r2SCAN+rVV10 predicts that ZnCdO4 (space group P21/c) (remark: doubtful) has an electron effective mass of 1.33 m_e.
PET-MAD-S 1.6 (machine-learned potential) predicts that TlScF6 (space group R-3) (uniaxial [0001] strain of +2.4%) has a volume of 15.2 Å³/atom.